DFT results

| crystal | symmetry | system | method | remark | result |
|---|---|---|---|---|---|
| Ta | Im-3m | interstitial chromium (Cr_i) diffusion | optB86b-vdW on r2SCAN geometries | not checked against measurements | formation energy of the highest transition state for Cr migration, referenced to bulk Cr 3.95 eV |
| HfB2 | P6/mmm | interstitial aluminum (Al_i) diffusion | optB86b-vdW on r2SCAN geometries | not checked against measurements; may not be converged with the cell's size | formation energy of the highest transition state for Al migration, referenced to bulk Al 13.12 eV |
| Zr | P6_3/mmc | interstitial manganese (Mn_i) diffusion | RPBE on r2SCAN geometries | not checked against measurements | formation energy of the highest transition state for Mn migration, referenced to bulk Mn 1.57 eV |